DFT results

r²SCAN gives the Ta_Ge defect in monoclinic Ge2 N2 O1 [#8] (1 out of 12) a M_tot per cell of 1 μB.
r²SCAN gives orthorhombic Br3 Cl1 Cs2 Yb1 [#71] a compression modulus of 19 GPa.
HSE06 predicts that a (110)-oriented surface of cubic Os1 Sb1 Ta1 [#216] (8.7 Å thick) has a calculated min. direct gap of 0.593 eV.
rev-vdW-DF2 predicts that a (11-20)-oriented surface of trigonal Cu2 Se2 Sr1 [#164] (10.3 Å thick) has an electron affinity (EA) of 3.31 eV.
HSE12 gives rhombohedral Al2 Ga5 Sb7 [#160] a calculated widest band gap in the vicinity of the Fermi level of 1.199 eV and a calculated energy separation between the highest filled and lowest empty states of 1.199 eV.
PET-MAD-S 1.6 (machine-learned potential) gives Ge substituting for Sb (5-fold site) in CuTi2Sb3 [P-4m2] (1 in 12) a substitutional energy of 0.46 eV.
OFR2 predicts that the Cd_Au defect (site 3 of 4) in trigonal Au4 In3 Sb3 [#156] (Cd doping level: 25%) has a DOS within ~0.4 eV of E_F of 0.423 states/eV per atom.
r2SCAN+rVV10 predicts that the Hf_Ta defect in orthorhombic Co5 Ta1 [#65] (1 out of 6) has a DOS within ~0.4 eV of E_F of 0.704 states/eV per atom, a spin polarization near the Fermi level of -55.92 %, a M_tot per cell of 38.99 μB and a max. atomic spin moment m_s of 1.760 μB.
r2SCAN+rVV10 gives a sheet of CoC4N2H8O4 [C2/m] (1 layer) a ΔH_f of -0.56 eV per atom.
PBEsol predicts that a (110)-oriented surface of monoclinic Cu3 La2 O6 Y1 [#12] (7.2 Å thick) has an ionization energy of 4.02 eV.
PBEsol gives monoclinic Pd7 Ti3 [#12] a calculated band gap of 0.00 eV.
HSE06 predicts that a neutral Si vacancy (next to 2 Ir and 7 Ti) in Ti3Ir2Si3 [Cmcm] (48-atom cell) has a DOS within ~0.4 eV of E_F of 0.429 states/eV per atom.